Computed values

At the PBEsol level, SmCsSe2 (No. 166) shows a mean density of states in a window of roughly ±0.4 eV centred on E_F of 1.886 states/eV per atom, a DOS spin polarization near E_F of 97.93 % and a largest atomic spin magnetic moment of 5.210 μB.
At the HSE06 level, a neutral vanadium vacancy (site 4 of 7) in V15Co (No. 65) (32-atom supercell, Co-rich conditions) (remark: doubtful: it includes the strain energy of another functional's geometry) shows a formation enthalpy of 2.77 eV.